Simulation summary

The (11-20) surface of CoNiCu3 (R3m) (5.0 Å film) was studied in r²SCAN+rVV10, where its net magnetic moment μ equals 0.51 μ_B/atom.
the (0 1 0) monoclinic Zn<sub>3</sub>CdMgTe<sub>5</sub> surface (#8) (film 6.6 angstroms in thickness) was studied in PET-OMAD-S (machine-learned potential), where its E<sub>surf</sub> equals 0.32 J/m².
V<sub>Sb</sub><sup>×</sup> (site 2 of 3) in monoclinic Al<sub>6</sub>Ga<sub>2</sub>As<sub>5</sub>Sb<sub>3</sub> (#8) (48 atoms/cell) was studied in HSE12 (remark: doubtful: the moment doesn't fit the electron count, so bands are partly filled on this k-mesh), where its theoretical E<sub>LUMO</sub> − E<sub>HOMO</sub> equals 0.000 eV, its total spin magnetic moment of the cell equals 0.500 μB and its largest local magnetic moment (spin contribution) equals 0.116 μB.
Within r2SCAN meta-GGA, monoclinic CrNbB<sub>8</sub> (#12) is found to have a cell volume per atom of 8.3 Å^3/atom.